Task: estimate the TPSSh result for Ge_P in PNF2 (Cmc21, orthorhombic) (1 of 8 replaced).
Answer: calculated widest band gap in the vicinity of the Fermi level 5.098 eV, calculated highest occupied to lowest unoccupied eigenvalue gap 1.129 eV, total spin moment ms of the cell 1 Bohr magnetons and maximum atom-resolved spin moment 0.555 Bohr magnetons

Q: What does DD-r2SCANH give for Rb2VMnF6 (Fm-3m, cubic)?
A: The calculated widest band gap in the vicinity of the Fermi level is 5.336 eV, the calculated highest occupied to lowest unoccupied eigenvalue gap is 5.336 eV and the maximum atom-resolved spin moment is 4.670 Bohr magnetons.

Q: What does HSE06 give for a neutral W interstitial in MnWO4 (Cmcm) (36-atom cell) (remark: not the ground state)?
A: The calculated widest band gap in the vicinity of the Fermi level is 1.775 eV, the calculated highest occupied to lowest unoccupied eigenvalue gap is 1.775 eV, the total spin moment ms of the cell is 30 Bohr magnetons and the maximum atom-resolved spin moment is 4.391 Bohr magnetons.

Task: estimate the LDA result for Cd2Zn2S3Te (Pm, monoclinic).
Answer: calculated widest band gap in the vicinity of the Fermi level 0.554 eV and calculated highest occupied to lowest unoccupied eigenvalue gap 0.554 eV

Task: estimate the HSE06 result for Y_Sc (site 1 of 4) in Sc7InN8 (P4/mmm, tetragonal) (Y doping level: 7.14%).
Answer: calculated widest band gap in the vicinity of the Fermi level 1.064 eV and calculated highest occupied to lowest unoccupied eigenvalue gap 1.064 eV

Task: estimate the HSEsol result for a vanadium dopant on a Cr site in CrF5 (Pbcm, orthorhombic) (1 of 4 replaced) (remark: doubtful).
Answer: calculated widest band gap in the vicinity of the Fermi level 2.886 eV

Task: estimate the HSEsol result for Hg substituting for Zn (site 2 of 5) in Cd2Zn5Te7 (P1) (1 in 10).
Answer: calculated widest band gap in the vicinity of the Fermi level 1.596 eV and calculated highest occupied to lowest unoccupied eigenvalue gap 1.596 eV

Task: estimate the HSE12s result for RbAgPtF6 (P312).
Answer: calculated widest band gap in the vicinity of the Fermi level 4.572 eV and calculated highest occupied to lowest unoccupied eigenvalue gap 4.572 eV